DFT results

r2SCAN predicts that a (10-12)-oriented surface of SnSc2C MAX phase has a surface energy per unit area of 1.40 J/m2. r2SCAN predicts that Zn2Au4MnMg (R-3m, No. 166) has a net spin moment of 0.00 μB per atom.